DFT results

Hf-site Ga near the a-HfO2/a-In3GaZn2O8 interface, 1.4 Å into the amorphous HfO2 from interface 1, at a site bonded to 6 O | HSE06 hybrid DFT (remark: one site in one model; the glass itself may hold the carrier; this method missed its lab check) | (0/-1) charge transition level above the a-In3GaZn2O8 VBM 0.18 eV | (0/-1) charge transition level below the CBM of amorphous In3GaZn2O8 2.08 eV | (0/-1) charge transition level above the a-HfO2 VBM 0.61 eV | (0/-1) charge transition level below the CBM of amorphous HfO2 4.95 eV